formula  system  functional  remark  lower limit of log10 r_uptake(Ru(0001)) − log10 r_uptake(HfO2) at 150 °C  upper limit of log10 of the uptake rate on Ru(0001) over that on HfO2 at 150 °C
bare Ru(0001) versus amorphous HfO2 with 6.7 OH per nm²  initial uptake of tricarbonyl(trimethylenemethane)ruthenium after the inhibitor acetic acid (100 Pa; a layer with a one-molecule gap in each cell wherever it stays), precursor at 10 Pa  transition-state theory on rev-vdW-DF2//r2SCAN+rVV10 (no better than guessing on published processes)  this method missed its lab check on sticking probabilities; first steps on ideal surfaces, not a film's selectivity; one patch of a glass that a learned potential made; the limits are for a further step that takes 1 s or no time; this approach missed its lab check on selectivity; uptake on HfO2 may be too high; uptake on Ru(0001) is rough  -6.8  -5.4